First-principles data

According to DFT-PBEsol, the Mo-Cu-Ag compound Mo2Cu3Ag3 [No. 38] has an E_form of 0.6 eV atom⁻¹.
According to TM, the Pd-Au-In compound Pd4AuIn [No. 12] has an E_form of -0.3 eV atom⁻¹.
According to DFT-PBEsol, mercury bromide (HgBr3) [No. 5] has an E_form of -0.5 eV atom⁻¹.
At the DFT-r2SCAN level, Ca4N2BrI [R-3m] shows an E_form of -1.6 eV atom⁻¹.
At the DFT-PBEsol level, zirconium niobium carbide (ZrNb3C3) [No. 160] shows an E_form of -0.6 eV atom⁻¹.
At the DFT (LDA) level, IrRh5Ni3 [P31m] (remark: doubtful: it includes the strain energy of another functional's geometry) shows an E_form of 0.1 eV atom⁻¹.
According to rev-vdW-DF2, the Ta-Nb-Mo compound TaNb2Mo5 [No. 139] has an E_form of -0.1 eV atom⁻¹.
At the DFT-PBEsol level, PuCs2Br5Cl [No. 8] shows an E_form of -1.8 eV atom⁻¹.
At the SevenNet-l3i5 (machine-learned potential) level, Hf2CS [No. 166] shows an E_form of -1.3 eV atom⁻¹.
At the DFT-PBEsol level, the Ti-V-Sn compound TiV2Sn [No. 40] shows an E_form of -0.2 eV atom⁻¹.
Experimentally, Ca3Ti2O7 (Cmc21) has a formation enthalpy of -4004 kJ/mol, or -3.4582 eV/atom (298 K). At the DFT-HSE06 level, calcium titanium oxide (Ca3Ti2O7) [No. 139] shows an E_form of -3.2 eV atom⁻¹.
At the r²SCAN+D3(BJ) level, SiN [Pnnm] shows an E_form of -1.0 eV atom⁻¹.
According to DFT-PBEsol, the Mg-Hf-Ga compound MgHfGa2 [No. 123] has an E_form of -0.4 eV atom⁻¹.
According to DFT-HSE06, ordered Ba0.5Sr0.5MgSi0.75Ge0.25 [No. 107] has an E_form of -0.5 eV atom⁻¹.
At the TM level, MoAl2 [Cmcm] (remark: doubtful: it includes the strain energy of another functional's geometry) shows an E_form of -0.3 eV atom⁻¹.
According to r²SCAN+rVV10, MgZn3S2Te2 [R3m] (remark: doubtful: it includes the strain energy of another functional's geometry) has an E_form of -0.8 eV atom⁻¹.
At the DFT-r2SCAN level, Ti2MoPd [P4/mmm] shows an E_form of -0.4 eV atom⁻¹.
At the PET-OMAD-S+D3(BJ) (machine-learned potential) level, Mg6TeS5 [No. 8] shows an E_form of -1.3 eV atom⁻¹.
At the WC level, the Cu-Zr-Bi compound Cu2ZrBi2 [No. 164] shows an E_form of -0.1 eV atom⁻¹.
According to DFT-HSE06, Ba2ZrSnO6 [Fm-3m] has an E_form of -2.9 eV atom⁻¹.
At the PET-OMat-S (machine-learned potential) level, Zn3CdS2Se2 [Cm] shows an E_form of -0.7 eV atom⁻¹.
According to DFT-HSE06, zirconium aluminum boride (Zr2AlB6) [No. 166] (remark: doubtful: it includes the strain energy of another functional's geometry) has an E_form of -0.7 eV atom⁻¹.
At the DFT (LDA) level, Sr3CdIn2 [P4/mmm] (remark: doubtful: it includes the strain energy of another functional's geometry) shows an E_form of -0.4 eV atom⁻¹.
According to DFT-r2SCAN, copper titanium arsenide (Cu2TiAs2) [No. 164] has an E_form of -0.4 eV atom⁻¹.